DFT results

Formula	Space group	System	Method	Remark	Result
GeNiTa2	P21/m	(010)-oriented surface, 7.2-Å-thick slab	HISS+SOC	-	vacuum work function 4.35 eV
Ba2GeO2S2	P21/m	(010)-oriented surface, 15.3-Å-thick slab	r²SCAN+D3(BJ)	-	ionization potential 5.87 eV
AgScSe2	P-421m	Cl dopant on a Se site (Cl(Se)), 1 out of 16	r²SCAN	doubtful: the moment doesn't fit the electron count, so bands are partly filled on this k-mesh	M_tot per cell 0.781 μB; largest local magnetic moment (spin contribution) 0.153 μB
C5SiTa5Ti	Cm	O dopant on a C site (O(C)) (site 4 of 5), 20% O-doped	OFR2	-	D(E) averaged from about 0.4 eV below to about 0.4 eV above E_F 0.357 states/eV per atom
GaSc2Sn3	I41/amd	(101)-oriented surface, 8.2-Å-thick slab	GGA-PBEsol	-	D(E) averaged from about 0.2 eV below to about 0.2 eV above E_F 0.678 states/eV per atom
AlRu4Ti3	-	(100) thin film, roughly 9 Å in thickness, a {110} face of the cubic parent, outermost aluminum substituted with iridium	r²SCAN	-	vacuum work function 4.69 eV
ordered Ga1.5Al0.5NSb	P1	neutral N monovacancy (V(N)) (site 2 of 4), 32-atom supercell, referenced to the pure elements	r²SCAN+D3(BJ)-ATM	doubtful: it includes the strain energy of another functional's geometry	formation enthalpy 1.89 eV
Al3Ga2InN6	P31m	Sn dopant on a Ga site (Sn(Ga)), 1 out of 6	LDA	-	calculated maximum gap around the Fermi energy 1.909 eV; calculated ε(lowest unoccupied) − ε(highest occupied) 0.000 eV
TaGe2	P3212	-	GGA-PBEsol	doubtful: the average over energy may be far from the value at the Fermi level itself, and can even change the other way	D(E) averaged from about 0.4 eV below to about 0.4 eV above E_F 0.320 states/eV per atom
C2Cr3Hf4N5	R3m	S dopant on a N site (S(N)) (site 1 of 5), 6.67% S-doped	GGA-PBEsol	-	D(E) averaged from about 0.4 eV below to about 0.4 eV above E_F 0.435 states/eV per atom; spin polarisation of the electronic states near the Fermi level 26.25 %; M_tot per cell 17.29 μB; largest local magnetic moment (spin contribution) 1.882 μB
ordered RuCl2.5I0.5	Amm2	neutral Cl monovacancy (V(Cl)) (site 1 of 3), 32-atom supercell, referenced to the pure elements	LDA	doubtful: it includes the strain energy of another functional's geometry	formation enthalpy 3.27 eV
titanium monoboride	Pnma	-	HSE06	-	D(E) averaged from about 0.2 eV below to about 0.2 eV above E_F 0.332 states/eV per atom
Zr3Pt2AuAl3	P-62m	(10-10) surface, 17.7 Å film	LDA	-	D(E) averaged from about 0.2 eV below to about 0.2 eV above E_F 0.600 states/eV per atom
In3MnPt12	P4/mmm	Al dopant on an In site (Al(In)) (site 1 of 2), 1 out of 6	r²SCAN	-	D(E) averaged from about 0.4 eV below to about 0.4 eV above E_F 0.657 states/eV per atom; spin polarisation of the electronic states near the Fermi level 8.74 %; M_tot per cell 8.944 μB; largest local magnetic moment (spin contribution) 4.141 μB
ordered LiBa0.5Sr0.25Ca0.25Bi	C2/m	-	HSE06	-	θ_D^el 212.4 K
Pd3In	Pm-3m	-	HSE03	-	D(E) averaged from about 0.4 eV below to about 0.4 eV above E_F 0.575 states/eV per atom
Y5S6	C2/m	-	HISS	-	D(E) averaged from about 0.4 eV below to about 0.4 eV above E_F 0.305 states/eV per atom
RhTa8	I4/mmm	(110)-oriented surface, 13.6-Å-thick slab	HSE06	-	vacuum work function 4.93 eV
Hf2Sb3Sn	P-4m2	-	MS2	-	D(E) averaged from about 0.4 eV below to about 0.4 eV above E_F 0.349 states/eV per atom
AuCuGe2Sr	I-4m2	(100)-oriented surface, 10.9-Å-thick slab	r²SCAN	doubtful	D(E) averaged from about 0.2 eV below to about 0.2 eV above E_F 0.456 states/eV per atom
rubidium hexafluoridobromate(V)	R-3m	-	HSE06	-	unit-cell parameter a 7.867 angstrom; cell length c 7.762 angstrom; crystallographic density D_x 3.345 g/cm3; average nearest-neighbor distance 2.010 angstrom; mean Rb–neighbor distance (12 nearest neighbors) 3.103 angstrom
Ba2Pt6AlP	R-3m	neutral Ba interstitial, 30-atom cell, from the pure elements	HSE06	doubtful: it includes the strain energy of another functional's geometry	formation enthalpy 2.64 eV
ordered Mg0.5Zn0.5Sn2O3	Cm	2D sheet, 1 layer thick	r²SCAN	doubtful: it includes the strain energy of another functional's geometry	formation enthalpy -1.51 eV per atom
ordered Hf0.25Zr0.25Ti0.5O2	P422	-	r²SCAN	-	crystallographic density D_x 6.539 g/cm3; average nearest-neighbor distance 1.922 angstrom; unit-cell parameter a 5.069 angstrom; cell length c 4.876 angstrom; mean Hf–neighbor distance (8 nearest neighbors) 2.181 angstrom; mean Zr–neighbor distance (8 nearest neighbors) 2.199 angstrom
L12 NbRh3	-	(311)-oriented surface, 3.5-Å-thick slab	LDA	doubtful: it includes the strain energy of another functional's geometry	E_surf 3.38 J/m2
Co3Pt2Al	P4/mmm	(101) surface, 10.4 Å film	r²SCAN	-	D(E) averaged from about 0.2 eV below to about 0.2 eV above E_F 0.679 states/eV per atom; spin polarisation of the electronic states near the Fermi level -48.39 %; largest local magnetic moment (spin contribution) 2.265 μB
HgZnC4N4S4	P1	neutral N vacancy, 28-atom cell	r²SCAN+D4	-	M_tot per cell 1 μB; largest local magnetic moment (spin contribution) 0.282 μB
BaPtMnGa	Cm	-	HSE12s	-	calculated band gap E_g 0.00 eV
Co5Ni2Rh	Pmmn	(100)-oriented surface, 8.1-Å-thick slab	r²SCAN	-	vacuum work function 4.89 eV
Ga5La4Y	P4/mmm	(101)-oriented surface, 14.4-Å-thick slab	SOGGA	-	D(E) averaged from about 0.2 eV below to about 0.2 eV above E_F 0.756 states/eV per atom
MgNi6P4	P-6m2	-	PBEsol+DMFT	-	max. long-lived d moment (PM state) 0.052 μB; max. d-shell μ_inst 1.009 μB; effective mass enhancement 1.219
Li4Ge2S3O3	P1	-	r²SCAN	-	average electron effective mass 0.43 m_e